Computed values

Formula	Symmetry	Method	Remark	Result
Al4SiS4	I-4	HSE06	-	calculated band gap 2.91 eV
Sc2BiAs	R-3m	r2SCAN	-	phonon-limited resistivity at 300 K along the best direction in r2SCAN 20.45 μΩ cm; ratio of the highest to the lowest resistivity by direction in r2SCAN 1.25; phonon-limited resistivity at 77 K by Ziman's formula in r2SCAN 2.94 μΩ cm; rise of the phonon-limited resistivity with temperature at 300 K in r2SCAN 0.37 % per K; Drude lifetime of the electrons at 300 K in r2SCAN 28.3 fs; plasma energy in r2SCAN 2.81 eV
Si2Cl3F	Cm	r²SCAN+rVV10 with independent particles and HSE06's gap, where absorption reaches 1 per μm	by direct transitions alone, 0.12 eV above the indirect gap	photon energy at which absorption reaches 1 per μm 2.94 eV
SrZnGa	P-6m2	r2SCAN	-	volume 24.8 Å³ per atom